{"formula": "C on O's site near the interface of amorphous SiO2 on β-Ga2O3(-201)", "case": "3.2 Å into the β-Ga2O3 from interface 1", "xc": "TASK", "remark": "one site in one model; includes a wider rearrangement of the stack; an unsure charge correction; its depth differs with its charge; the same calculation in HSE06 missed its lab check", "transition level above valence band of β-Ga2O3 (+6/+4) [eV]": 1.34}
{"formula": "W on Ga's site near the interface of amorphous Al2O3 on β-Ga2O3(-201)", "case": "7.0 Å deep, β-Ga₂O₃ side of interface 1", "xc": "r²SCAN", "remark": "one site in one model", "transition level above valence band of β-Ga2O3 (+3/+2) [eV]": 1.20, "transition level above valence band of β-Ga2O3 (+2/+1) [eV]": 2.27}